Ru(C6H6)(chd) adsorbed on Ru(0001) precovered with 10.1 H per nm², 1.59 nm² cell, chd: 1,3-cyclohexadiene
functional: RPBE//rev-vdW-DF2
remark: the same calculation in rev-vdW-DF2 missed its lab check on clean surfaces; the search may have missed a lower arrangement of the layer
adsorption energy E_ads (negative = bound): 0.57 eV
E_ads − E_ads(clean surface), positive if weaker: 0.37 eV

hydroxylated (101) face of α-cristobalite (SiO₂) bearing 4.9 Q³ silanols per nm², etch step (*O)3SiH + HCl(g) → (*O)3SiCl + H2(g) (HCl replacing H), A_cell = 1.63 nm²
functional: transition-state theory on rev-vdW-DF2//r2SCAN+rVV10
remark: r2SCAN+rVV10 missed its lab check on barriers
log10 of the reaction rate per free site in s⁻¹ from the gas phase at 1 Torr and 25 °C: -19.2
log10 of the reaction rate per free site in s⁻¹ from the gas phase at 1 Torr and 250 °C: -9.8
log10 of the reaction rate per free site in s⁻¹ from the gas phase at 1 Torr and 600 °C: -4.8
log10(k/s⁻¹) for barrier crossing from the adsorbed state at 25 °C: -16.7
log10(k/s⁻¹) for barrier crossing from the adsorbed state at 250 °C: -4.3
log10(k/s⁻¹) for barrier crossing from the adsorbed state at 600 °C: 2.4

gas-phase dissociation ZrF2(NMe2) → ZrF(NMe2) + F
functional: B2GP-PLYP-D3(BJ)//ωB97X-D3(BJ)
remark: not checked against measurements; a ground state's spin is unsure
bond dissociation energy (BDE) at 0 K: 7.05 eV

first transition state in the aqueous cleavage of the Si-O bond of Si(OH)-O at a corner of the cube Si8O12, whose other corners bear H (a cluster model of SiO2) by HF, 3 further explicit waters, etchant at 1 mol/L, associative path; at this point: Si-F forms
functional: ωB97M-V/SMD//B3LYP-D4
Si–O(leaving group) Wiberg bond index: 0.71
IAO partial charge of the central Si: 1.92 e
intrinsic atomic orbital (IAO) charge of the departing oxygen: -1.00 e
Si-F Wiberg bond order (forming bond): 0.18

gas-phase dissociative electron attachment e⁻ + Nb(OEt)3 → Nb(OEt)2 + OEt⁻
functional: PBE0-D3(BJ)//ωB97X-D3(BJ)
remark: not checked against measurements
0 K thermochemical threshold energy: 2.34 eV

gas-phase dissociative ionization e⁻ + SeCl(SMe) → Se(SMe) + Cl⁺ + 2 e⁻
functional: r2SCAN-D4//ωB97X-D3(BJ)
remark: not checked against measurements
0 K thermochemical threshold energy: 15.40 eV

aqueous [TeO(C₆H₄O₂)(OH)₃]⁻ ion, octahedral, singlet, ligand bound by 2 phenolic O; ligand, in any protonation state: catecholate
functional: B3LYP-D4/C-PCM with no outer waters
O-H bond distance (most positive H): 0.974 angstrom
vibrational zero-point energy: 341.6 kJ/mol
coordination number of tellurium: 6

MgO (Fm-3m), P on O's site, charge 0, spin 1/2, about D3d symmetry, nucleus: Mg with 6 O at 2.09 to 2.12 Å, 3.61 Å from the atom with the most spin, mean of 2 alike
functional: HSE06
²⁵Mg quadrupolar coupling constant CQ: 0.52 MHz
integrated spin magnetization in the atom's Voronoi volume: -0.001 electrons